First-principles data

With GGA-PBEsol, we obtain for CuMgPtSb in F-43m, cubic an E<sub>form</sub> of -0.27 eV atom⁻¹.